Simulation summary

| Crystal | Symmetry | Case | Functional | Result |
|---|---|---|---|---|
| RbZnP | P63/mmc | - | HSE06 | computed smallest direct gap 1.405 eV; hole mass (harmonic mean over directions) 0.228 m_e |
| Cu2HfS2Se(001) slab | C2/m | 13.3 Å thick film | HSE06 | computed smallest direct gap 1.549 eV |